DFT results

Calculations on a neutral N monovacancy (site 2 of 4) in alpha-Ge3N4 (periodic cell with 28 atoms) with HSE06 (remark: doubtful) yield a net spin magnetization integrated over the cell of 0.250 μB and a maximum local spin moment of 0.013 μB.
With HSE06, we obtain for a neutral Bi antisite on the Te site in a sheet of Bi2Te2Se (in-plane strain ε_xx = ε_yy = -1%, 35 atoms per cell) (remark: doubtful) a net spin magnetization integrated over the cell of 1 μB and a maximum local spin moment of 0.286 μB.
Calculations on a neutral H vacancy (next to 1 Fe) in SrMg2FeH8 (P-3m1) (36-atom cell) with PBE yield a net spin magnetization integrated over the cell of 1 μB and a maximum local spin moment of 0.530 μB.
Calculations on C substituting for N (next to 3 Al and 1 Ga) in GaAlN2 (Pmn21) (1 in 16) with LDA yield a net spin magnetization integrated over the cell of 1 μB and a maximum local spin moment of 0.172 μB.
With r2SCAN, we obtain for a neutral Mo antisite on the Se site (next to 3 Mo) in trigonal ordered W0.5Mo0.5SSe (P3m1) (biaxially strained by -1.5% in the (0001) plane, cell of 24 atoms) a net spin magnetization integrated over the cell of 2 μB and a maximum local spin moment of 1.820 μB.
With AM05, we obtain for the neutral H interstitial in orthorhombic HfNa3F8 (Cmcm) (periodic cell with 24 atoms) a net spin magnetization integrated over the cell of 1 μB and a maximum local spin moment of 0.447 μB.
Calculations on a Sb atom occupying a Ge lattice site (site 1 of 2) in tetragonal ScGe2NbO8 (I-4) (1 of 4 replaced) with r2SCAN+D3(BJ) (remark: doubtful: the moment doesn't fit the electron count, so bands are partly filled on this k-mesh) yield a net spin magnetization integrated over the cell of 0.894 μB and a maximum local spin moment of 0.119 μB.
Calculations on a neutral P monovacancy (site 2 of 2) in orthorhombic ordered AlP0.75As0.25 (Amm2) (periodic cell with 32 atoms) with r2SCAN yield a net spin magnetization integrated over the cell of 1 μB and a maximum local spin moment of 0.079 μB.